Computed values

gaseous SH | PBE0-D3(BJ) | S-H internuclear separation (center-ligand): 1.345 angstrom | intrinsic atomic orbital (IAO) charge of the central S atom: -0.14 e | QTAIM charge on the central S: 0.03 e